## the reaction TiBr* + H* → Ti* + HBr* on Si-terminated C49-TiSi2(021) (axes a < c < b)
r2SCAN+rVV10//rev-vdW-DF2 results
remark: the same calculation in rev-vdW-DF2 missed its lab check; only an estimate, as no saddle converged
transition-state energy relative to the separately adsorbed reactants: 2.63 eV

## gas-phase dissociation ScCl2(OiPr) → ScCl(OiPr) + Cl
B2GP-PLYP-D3(BJ)//ωB97X-D3(BJ) results
remark: not checked against measurements
0 K bond dissociation energy: 5.27 eV

## SiO2 on 4H-SiC(0001) and (000-1) (model 3), C atom (bonded to 1 H at 1.10 Å and 3 Si at 1.86 to 1.87 Å; 0.8 Å into the 4H-SiC from the interface at the C face (000-1) of 4H-SiC) in a stack
HSE06 results
remark: one small model of the interface
ground-state IAO charge of C: -1.00 e

## adsorbed Ti(CH3CH(CH2)CH3)I3 on the aluminum-terminated (110) surface of Al3Ti
RPBE//rev-vdW-DF2 results
remark: the same calculation in rev-vdW-DF2 missed its lab check
E_f (vs. Ti(s), CH4(g), HI(g), H2(g)): -0.67 eV

## trigonal Ta2N in P-31m, trigonal, interstitial Si diffusion
optB86b-vdW on r2SCAN geometries results
remark: not checked against measurements
in-plane migration barrier, (001) plane: 2.01 eV
barrier to long-range 3D migration: 2.93 eV
transition-state solution energy of Si, highest saddle, vs. elemental bulk Si: 6.21 eV
energy of the true interstitial relative to the lowest-energy configuration, in which it occupies a host site: 0.33 eV
direct interstitial hopping barrier (no intermediate substitutional configuration): 1.69 eV

## gaseous SnMeI3, name: triiodo(methyl)tin
ωB97M-V without VV10//ωB97X-D3(BJ) results
molecular dipole moment: 2.13 D

## zinc-blende BP in F-43m, cubic, substitutional Ti on the B site (TiB), 1E20 defects/cm3 of charge +1, Ti relaxes away from the ideal site, phonon scattering by carriers not included
r2SCAN + T-matrix and Boltzmann transport results
remark: this method missed its lab check on dopants that give free carriers
mean phonon relaxation rate due to defect scattering at 1.5 THz: 0.19 ns⁻¹
mean phonon relaxation rate due to defect scattering at 2 THz: 0.64 ns⁻¹
mean phonon relaxation rate due to defect scattering at 3 THz: 4.3 ns⁻¹
mean phonon relaxation rate due to defect scattering at 4 THz: 36 ns⁻¹
mean phonon relaxation rate due to defect scattering at 6 THz: 190 ns⁻¹
mean phonon relaxation rate due to defect scattering at 8 THz: 170 ns⁻¹

## MgCp2 adsorbed on bare θ-TaN(0001), ending in Ta, coverage 1.12 per nm², reacted: split into MgC10H8 (on Ta) and 2 × H (on Ta), 5 Mg-C and 2 C-H bonds opened
r2SCAN+rVV10 results
remark: this method missed its lab check; the surface is metastable, as it has a lower form; other products may be lower
E_ads for reactive adsorption from the gas phase (negative if exothermic): -6.84 eV

## InGaZnO4 (amorphous, low density, 5.24 g/cm³), Ga atom (bonded to 4 O; 3.12 Å from the defect) at an O vacancy (charge +2; the missing O was bonded to 2 In and 1 Zn; nearest metals In at 2.0 Å, In at 2.1 Å, Zn at 2.3 Å, Ga at 3.1 Å and Zn at 3.2 Å)
r²SCAN results
remark: such values missed their lab check; a learned potential made the glass; includes a lasting rearrangement of the glass
⁷¹Ga quadrupolar coupling constant C_Q: 27.2 MHz
η_Q: 0.62

## a-Zn2SiO4, reaction Si-O + HF → Si-F + H-O of one molecule with one Si-O bond, at the bond with the lowest-energy activated complex found
r2SCAN+rVV10 results
remark: barely checked against measurements; a learned potential made the glass; probably about 0.2 eV too low, to judge by coupled cluster on molecules; the search is unsure in glasses with a metal; the molecule may have easier ways to react; a higher saddle may lie on the way; the molecule is no longer intact at the start
activation energy relative to the molecule's lowest-energy state next to the bond: 0.63 eV

## In–As bond oxidation in In(OH)2(H2O)-AsH2 (InAs cluster model) by aqueous Br2, stepwise oxidative pathway, 1 M etchant, 3 added explicit waters
ωB97M-V/C-PCM//B3LYP-D4 results
remark: this method missed its lab check; another path, with a much lower barrier, may be taken instead; rough, as its top isn't a saddle; the metal has fewer neighbors than in many solids, so may react far more easily than its film; the metal may hold too few waters; ωB97M-V's barriers on metals are below measured ones
free energy of activation ΔG_act (25 °C, max. rise from reactants or any prior minimum): 16.9 kJ mol⁻¹
lg(k/s⁻¹) per bond from Eyring theory at 25 °C and c(etchant) = 1 mol/L: 9.8

## gas-phase reaction Rh(C2H4)2Cp → Rh(C2H4)2 + Cp
rev-vdW-DF2//PBE0-D3(BJ) results
remark: not checked against measurements
ΔH_rxn at 298 K: 345.5 kJ mol⁻¹